Relaxed structures from a DFT study of a Ga vacancy near the interface of Si3N4 on the polar faces of Al0.25Ga0.75N

They can include metastable forms and reference structures, such as a clean host or a free molecule. Learned potentials proposed many of the starting structures, and made any amorphous part.

A periodic cell (Al40Ga109H42N292Si100, charge -2, net moment 1 μB), relaxed in HSE06:
583
Lattice="11.0371 11.4701 0 -11.9201 11.4701 0 -0.3003 -0.2072 23.7841" pbc="T T T"
H -4.185 10.321 0.019
H 7.287 10.332 0.007
N 0.04 6.634 0.532
N -1.721 12.672 0.472
N 9.757 12.674 0.464
N -0.401 18.101 0.523
N -2.304 4.412 0.675
N -2.747 15.879 0.669
N 0.752 3.525 0.829
N 2.121 8.902 0.846
N -0.916 9.684 0.829
N -7.171 11.078 0.765
N 4.304 11.077 0.767
N -4.928 13.45 0.794
N 6.55 13.453 0.79
N -8.088 14.188 0.825
N 3.391 14.185 0.83
N 0.311 14.993 0.831
N -5.832 16.497 0.758
N 5.651 16.497 0.764
N 1.686 20.371 0.827
N -1.356 21.153 0.808
N -3.172 7.375 0.919
N -6.232 8.042 0.909
N 5.238 8.042 0.901
N -10.282 11.887 0.93
N 2.664 17.275 0.938
N -3.617 18.842 0.903
N 3.099 5.808 0.952
N -4.007 10.423 1.006
N 7.47 10.425 0.993
N 1.195 11.888 0.953
Ga -3.179 13.972 1.249
Ga 8.301 13.97 1.243
Al 0.41 1.678 1.347
Ga -1.338 7.86 1.338
Al -2.228 10.972 1.323
Al 9.254 10.968 1.311
Ga -1.779 19.331 1.324
Ga -0.525 4.872 1.395
Ga -3.643 5.575 1.444
Ga 1.789 7.052 1.376
Al 0.838 10.193 1.427
Ga -5.383 11.747 1.428
Ga 6.097 11.748 1.421
Ga -8.559 12.364 1.432
Ga 2.921 12.365 1.438
Al -0.035 13.151 1.358
Ga -6.233 14.661 1.398
Ga 5.247 14.662 1.4
Ga -0.969 16.344 1.389
Ga -4.087 17.045 1.436
Ga 1.352 18.522 1.364
Al 0.4 21.661 1.409
Ga 2.581 4.096 1.457
Al 4.762 6.269 1.451
Ga -4.492 8.633 1.547
Ga 6.985 8.632 1.525
Ga -7.578 9.331 1.491
Ga 3.9 9.33 1.495
Ga 2.14 15.57 1.457
Al 4.321 17.74 1.452
N -2.688 2.519 3.244
N -2.251 10.94 3.237
N 9.229 10.938 3.22
N 0.361 1.76 3.254
N -0.514 4.849 3.305
N -1.376 7.843 3.295
N 0.861 10.079 3.331
N -0.083 13.228 3.271
N -3.129 13.988 3.251
N -0.957 16.314 3.295
N 1.297 18.582 3.345
N -1.817 19.309 3.271
N 0.425 21.547 3.306
N 2.576 4.057 3.4
N -3.652 5.549 3.366
N -6.652 6.329 3.369
N 4.824 6.33 3.367
N 1.733 7.114 3.369
N 6.941 8.616 3.426
N -7.577 9.324 3.409
N 3.896 9.324 3.417
N -5.395 11.677 3.371
N 6.083 11.68 3.362
N -8.424 12.426 3.369
N 3.052 12.428 3.382
N -6.259 14.792 3.351
N 5.222 14.793 3.356
N 2.135 15.528 3.399
N -4.097 17.014 3.351
N -4.529 8.615 3.451
Ga -1.375 1.243 3.928
Al 3.043 5.829 3.924
Ga -0.933 9.65 3.936
Ga -10.233 11.914 3.919
Ga 1.245 11.921 3.922
Ga -1.822 12.718 3.945
Ga -4.923 13.486 3.934
Ga 6.559 13.483 3.933
Al 2.598 17.304 3.926
Ga -1.363 21.112 3.927
Ga 0.805 3.517 3.966
Ga -2.275 4.287 3.954
Ga -0.033 6.608 3.995
Ga -3.149 7.343 3.983
Al -6.267 8.082 4.017
Al 5.218 8.08 4.012
Al 2.14 8.856 4
Ga -4.029 10.437 3.975
Ga 7.452 10.431 3.955
Ga -7.14 11.143 4.042
Ga 4.346 11.145 4.037
Ga -8.018 14.222 3.992
Ga 3.461 14.229 3.992
Ga 0.36 14.998 3.968
Ga -2.716 15.764 3.954
Al -5.83 16.527 3.974
Al 5.646 16.528 3.978
Ga -0.469 18.079 3.983
Ga -3.592 18.814 3.962
Al 1.698 20.323 3.994
N 2.998 5.846 5.846
N 2.564 17.311 5.845
N -1.375 1.231 5.87
N 0.775 3.548 5.916
N -2.225 4.299 5.9
N -5.368 5.042 5.86
N -0.031 6.561 5.942
N -3.142 7.36 5.915
N -6.284 8.129 5.891
N 5.189 8.131 5.887
N -9.305 8.839 5.872
N 2.164 8.854 5.899
N -0.943 9.653 5.884
N -4.057 10.456 5.923
N 7.418 10.45 5.896
N -10.227 11.943 5.863
N 1.255 11.932 5.892
N -1.822 12.7 5.894
N -4.932 13.43 5.901
N 6.551 13.426 5.902
N -8.025 14.221 5.926
N 3.457 14.221 5.93
N 0.336 15.014 5.917
N -2.666 15.775 5.898
N -5.815 16.513 5.853
N -0.454 18.018 5.905
N -3.605 18.829 5.872
N -1.375 21.112 5.859
N -7.114 11.129 5.986
N 4.371 11.13 5.984
Ga -2.705 2.489 6.516
Ga 2.572 4.05 6.522
Al -0.493 4.801 6.526
Ga -3.604 5.556 6.502
Ga -6.707 6.324 6.522
Ga 4.778 6.321 6.515
Al 1.724 7.095 6.493
Ga -1.366 7.875 6.537
Ga -4.509 8.644 6.511
Ga 6.985 8.638 6.502
Al -7.599 9.361 6.54
Al 3.899 9.364 6.526
Ga -2.27 10.922 6.546
Ga 9.233 10.894 6.484
Al -5.379 11.684 6.537
Al 6.116 11.676 6.533
Ga -3.157 13.979 6.518
Ga -6.254 14.733 6.537
Ga 5.232 14.727 6.538
Ga 2.128 15.528 6.528
Al -0.931 16.287 6.535
Ga -4.043 17.043 6.508
Al 1.276 18.571 6.492
Ga 0.394 1.728 6.554
Ga -10.64 10.144 6.603
Ga 0.833 10.149 6.551
Ga -8.483 12.43 6.582
Ga 3.015 12.436 6.567
Ga -0.055 13.215 6.561
Ga -1.811 19.329 6.55
N -0.486 4.796 8.421
N -3.648 5.554 8.437
N 1.725 7.1 8.382
N 6.934 8.617 8.443
N -7.524 9.316 8.419
N 3.921 9.331 8.416
N -10.456 10.262 8.447
N 9.023 11.091 8.385
N -5.38 11.688 8.437
N 6.086 11.685 8.438
N -0.911 16.236 8.423
N -4.121 17 8.432
N 1.287 18.566 8.377
N -1.879 19.216 8.385
N 0.432 1.715 8.523
N -2.713 2.507 8.457
N 2.616 4.021 8.482
N -6.647 6.311 8.479
N 4.821 6.317 8.473
N -1.37 7.912 8.477
N -4.521 8.622 8.452
N 0.847 10.191 8.522
N -2.265 10.916 8.495
N -8.469 12.513 8.533
N 2.982 12.473 8.527
N -0.02 13.163 8.527
N -3.161 13.972 8.455
N -6.287 14.759 8.491
N 5.197 14.751 8.494
N 2.177 15.478 8.485
Ga -2.276 4.311 9.035
Ga -0.037 6.604 9.028
Ga -3.162 7.36 9.021
Al -6.254 8.09 9.033
Al 5.227 8.086 9.031
Ga -2.714 15.799 9.017
Ga -0.513 18.129 9.015
Ga -3.572 18.829 9.011
Ga -1.345 1.256 9.136
Ga 0.853 3.517 9.129
Al -5.373 5.033 9.054
Ga 3.023 5.821 9.091
Ga -9.379 8.896 9.101
Ga 2.156 8.859 9.111
Ga -4.054 10.41 9.081
Ga 7.397 10.373 9.113
Ga -7.187 11.127 9.05
Ga 4.309 11.136 9.07
Ga -1.831 12.712 9.105
Ga -4.939 13.472 9.088
Ga 6.551 13.463 9.095
Al -8.013 14.242 9.107
Al 3.458 14.234 9.104
Ga 0.402 14.992 9.129
Al -5.814 16.503 9.052
Ga 2.564 17.303 9.09
Ga -0.92 9.697 9.191
Al -10.193 11.894 9.162
Al 1.277 11.926 9.167
N -5.349 5.003 10.948
N -3.133 7.382 10.93
N -6.262 8.086 10.924
N 5.214 8.092 10.92
N -2.722 15.789 10.947
N -5.788 16.483 10.946
N -3.57 18.868 10.93
N -2.283 4.317 10.961
N 2.967 5.852 11.039
N -0.017 6.647 10.953
N -4.041 10.409 11.044
N -7.206 11.053 11.002
N 4.269 11.053 11.012
N -1.848 12.768 11.05
N 3.461 14.24 11.005
N -8.004 14.257 11.012
N 2.52 17.322 11.043
N -0.463 18.137 10.95
N -1.399 1.319 11.061
N 0.826 3.512 11.125
N -9.304 8.824 11.087
N 2.179 8.812 11.08
N 7.438 10.42 11.06
N 1.247 11.926 11.091
N -10.199 11.961 11.11
N -4.878 13.453 11.062
N 6.6 13.455 11.067
N 0.378 14.974 11.129
N -0.92 9.757 11.211
Ga -0.507 4.867 11.526
Ga -0.952 16.37 11.507
N -1.349 21.292 11.544
Al -2.687 2.578 11.588
Ga -3.618 5.621 11.585
Ga -6.702 6.276 11.557
Ga 4.79 6.278 11.556
Ga -1.38 7.903 11.604
Ga -4.498 8.598 11.568
Ga 7.001 8.598 11.57
Al -7.566 9.267 11.593
Al 3.931 9.269 11.6
Ga -5.451 11.635 11.58
Ga 6.037 11.639 11.604
Al -0.087 13.191 11.643
Al -3.13 14.059 11.568
Ga -6.235 14.716 11.631
Ga 5.228 14.702 11.625
Ga -4.043 17.111 11.57
Ga -1.8 19.47 11.58
Al 0.37 1.714 11.651
Al 1.671 7.076 11.676
Ga 9.185 11.015 11.746
Ga -8.421 12.449 11.683
Ga 3.037 12.443 11.704
Al 1.215 18.571 11.671
Ga 2.607 4.066 11.778
Ga -2.348 11.034 11.751
Ga 2.155 15.542 11.777
Ga -10.571 10.14 11.86
Ga 0.942 10.124 11.862
H 0.243 1.57 13.234
H -0.199 12.977 13.223
H -8.037 12.649 13.302
H 3.262 12.598 13.292
N -2.552 2.951 13.399
N -5.824 11.456 13.411
N 5.646 11.507 13.437
N -2.975 14.407 13.378
N -1.122 16.65 13.448
N -0.683 5.2 13.457
N -3.4 5.771 13.502
N -6.463 6.096 13.457
N 4.991 6.109 13.458
N -1.489 7.815 13.499
N -4.499 8.274 13.457
N 6.972 8.266 13.46
N -3.869 17.214 13.497
N -1.949 19.222 13.502
N 1.389 7.159 13.55
N -7.414 8.671 13.561
N 4.051 8.693 13.558
N 0.946 18.629 13.558
N 2.946 4.277 13.661
N -6.347 14.622 13.725
N 5.121 14.613 13.732
N 2.503 15.746 13.663
N 1.566 9.834 13.819
N -2.906 11.474 13.808
N 8.548 11.514 13.849
H -0.018 4.536 13.879
Si -2.328 4.567 13.935
H -7.212 9.608 13.941
H 4.26 9.626 13.946
N -9.839 9.848 13.855
H 6.092 14.863 13.947
Si -2.77 16.029 13.916
H -0.461 15.977 13.853
Si -3.086 7.411 14.007
Si -5.992 7.609 14.041
Si 5.483 7.614 14.04
H -5.381 14.866 13.962
Si -3.53 18.856 14.002
Si -0.218 6.84 14.114
Si -0.665 18.297 14.106
Si -7.371 16.121 14.209
Si 4.103 16.122 14.214
H 0.445 2.659 14.302
Si 2.379 8.351 14.313
H 9.301 10.995 14.343
H 0.008 14.113 14.31
Si 1.943 19.818 14.321
H -2.169 10.984 14.359
Si -6.372 12.799 14.396
Si -4.533 11.197 14.485
Si 6.943 11.215 14.509
Si 5.153 12.833 14.46
Si -3.1 13.196 14.561
Si 8.383 13.201 14.587
N 0.553 3.394 15.015
N 0.113 14.844 15.023
Si 2.173 3.904 15.125
Si -10.567 10.6 15.119
Si 0.893 10.606 15.114
N -4.689 12.859 15.124
Si 1.728 15.374 15.127
N 6.793 12.882 15.177
N -10.4 12.278 15.385
N 1.079 12.276 15.387
N -0.81 10.653 15.536
N -1.238 22.116 15.54
N -2.269 4.326 15.604
N -2.72 15.785 15.588
N -3.016 7.858 15.716
N -8.555 14.21 15.709
N 2.925 14.213 15.713
N -3.47 19.313 15.719
N -1.384 1.845 15.783
N -5.789 7.65 15.757
N 5.677 7.657 15.755
N -4.893 10.182 15.789
N 6.573 10.183 15.794
N -7.274 11.933 15.765
N 4.205 11.943 15.779
N -1.837 13.307 15.768
N -0.388 6.792 15.87
N -7.223 16.304 15.946
N 4.253 16.307 15.95
N -0.831 18.25 15.871
Si -0.86 3.461 16.029
N -8.67 8.035 16.023
N 2.799 8.053 16.009
Si -1.312 14.928 16.021
Si -0.103 0.804 16.131
Si -0.549 12.284 16.132
Si -8.902 12.648 16.144
Si 2.576 12.653 16.149
H -2.425 5.119 16.209
H -2.882 16.581 16.186
N 1.944 5.255 16.257
Si -4.448 8.593 16.287
Si 7.027 8.59 16.284
N 1.498 16.717 16.262
Si -1.675 7.586 16.748
Si 4.364 7.935 16.747
Si -2.119 19.05 16.74
Si -7.104 7.929 16.751
N -10.189 10.034 16.772
N 1.277 10.028 16.755
Si -6.217 10.868 16.767
Si 5.258 10.869 16.779
Si -7.39 14.812 16.835
Si 4.086 14.818 16.844
H -5.529 13.507 16.901
H 5.958 13.524 16.92
Si 0.489 5.753 17.006
Si 0.041 17.22 17.004
Si 3.44 5.394 17.054
Si 2.993 16.869 17.057
Si -0.372 10.206 17.153
Si -0.804 21.67 17.155
Si -8.967 9.158 17.447
Si 2.502 9.165 17.446
N -7.232 9.575 17.385
N 4.233 9.579 17.386
N -0.413 4.219 17.472
N -0.864 15.682 17.467
N -6.236 13.824 17.57
N 5.241 13.833 17.583
H -4.67 6.055 17.698
H -5.113 17.526 17.695
N -1.182 8.918 17.792
N -9.331 12.829 17.791
N 2.141 12.832 17.794
N -1.622 20.383 17.788
N -0.151 0.316 17.864
N -2.079 6.436 17.945
N -0.594 11.79 17.861
N -2.521 17.905 17.945
N 4.046 6.705 17.951
N -4.398 8.771 18.006
N 7.073 8.773 18.004
N -5.077 11.594 18.029
N 6.397 11.595 18.035
N 3.617 18.171 17.958
N 3.497 4.007 18.06
N 3.052 15.481 18.065
H -9.899 12.096 18.187
H 1.57 12.103 18.192
N 0.6 6.75 18.442
N 0.161 18.213 18.444
H -3.173 13.614 18.509
H 8.311 13.617 18.507
Si -3.992 17.469 18.646
Si -3.55 5.998 18.651
Si -4.115 10.364 18.727
Si 7.362 10.363 18.728
Si -9.25 14.205 18.794
Si 2.228 14.207 18.798
Si -1.418 3.894 18.907
Si -1.865 15.364 18.902
N -1.832 2.213 18.984
Si -6.015 12.753 19.001
Si 5.461 12.756 19.008
N -2.279 13.682 18.984
N -3.125 4.435 19.2
Si -0.913 6.517 19.228
N -9.366 8.842 19.19
N 2.104 8.848 19.186
N -3.571 15.904 19.196
Si -1.355 17.986 19.226
Si -1.118 0.686 19.274
Si -1.562 12.159 19.277
N -2.506 10.675 19.356
N 8.971 10.674 19.355
Si -1.374 9.302 19.489
Si -1.815 20.769 19.483
Si -4.98 8.129 19.567
Si 6.496 8.129 19.564
Si 4.268 6.283 19.668
Si 3.829 17.752 19.673
N 1.295 3.035 19.821
Si 1.599 7.269 19.787
N -6.941 11.413 19.808
N 4.534 11.413 19.811
N 0.854 14.504 19.825
Si 1.159 18.735 19.787
N -0.551 4.984 19.934
N -0.995 16.45 19.932
N -8.117 13.772 19.985
N 3.366 13.772 19.986
N -6.502 16.382 20.025
N 4.981 16.38 20.032
N 2.559 5.865 20.126
N -3.983 6.866 20.101
N -6.584 7.929 20.124
N 4.89 7.929 20.119
N 2.12 17.332 20.129
N -4.427 18.335 20.098
N -1.583 7.778 20.171
N -4.841 9.758 20.168
N 6.633 9.757 20.168
N -5.53 13.961 20.216
N 5.952 13.959 20.225
N -2.025 19.247 20.17
Si -4.376 4.059 20.294
Si -4.821 15.53 20.29
N -0.029 9.894 20.44
Si -9.761 10.063 20.421
Si 1.716 10.066 20.424
N -9.783 11.79 20.36
N 1.694 11.792 20.361
N -0.469 21.361 20.434
Si 1.122 4.662 20.467
Si 0.678 16.131 20.466
Si -6.696 9.747 20.649
Si 4.781 9.746 20.649
Si -7.031 14.843 20.608
Si 4.451 14.842 20.614
Si -8.151 12.207 20.651
Si 3.326 12.208 20.654
Si 1.127 1.602 20.902
Si 0.684 13.074 20.905
H -0.826 22.174 20.95
N -0.492 0.937 20.997
H -0.386 10.708 20.953
N -0.933 12.407 20.999
Si -2.789 7.377 21.319
Si -3.232 18.846 21.315
H -0.294 19.691 21.347
N 0.694 7.366 21.401
H 0.148 8.225 21.35
N 0.252 18.832 21.399
N -8.337 9.894 21.516
N 3.139 9.892 21.517
Si -4.219 10.094 21.766
Si 7.26 10.093 21.763
N -4.132 4.325 22.033
N -3.547 11.748 22.022
N 7.931 11.748 22.016
N -4.576 15.793 22.028
N 0.77 4.832 22.18
N -1.936 6.032 22.212
N -3.281 8.745 22.173
N 8.196 8.744 22.169
N 0.327 16.298 22.178
N -2.38 17.499 22.207
N -5.947 10.154 22.25
N 5.529 10.153 22.25
H 7.127 12.293 22.344
N -7.853 12.414 22.328
N 3.624 12.412 22.331
N -7.414 15.117 22.263
N 4.067 15.114 22.27
Si -1.668 1.256 22.376
N 1.666 2.302 22.388
N -1.372 3.037 22.378
H -6.014 6.138 22.393
H 5.466 6.139 22.388
H -4.35 12.292 22.353
Si -2.109 12.726 22.38
N 1.225 13.769 22.393
N -1.813 14.504 22.379
Si -0.17 6.241 22.495
Si -0.613 17.708 22.491
Si -2.522 4.407 22.688
Si -2.965 15.875 22.684
Si -7.426 10.833 22.803
Si 4.05 10.83 22.804
Si -6.159 16.219 22.79
Si 5.321 16.219 22.795
Si 0.367 3.352 22.892
Si -8.5 13.885 22.891
Si 2.979 13.884 22.895
Si -0.075 14.82 22.895
H 1.888 8.684 23.61
H -1.264 9.46 23.591
H 1.459 20.152 23.592
H -1.706 20.929 23.57
H -3.525 7.33 23.694
H -6.5 7.884 23.674
H 4.958 7.883 23.667
H -3.969 18.794 23.678
